Calculated properties

near-interfacial oxygen vacancy in the GeO2/Ge(110) system, 0.3 Å into the amorphous GeO2 from interface 1, at a site bonded to 2 Ge / r2SCAN (remark: one site in one model; one charge is only metastable; the carrier is trapped on other atoms nearby; a charge may be bound only by the small cell; the same calculation in HSE06 missed its lab check) / (-1/-2) charge transition level above the Ge VBM -0.53 eV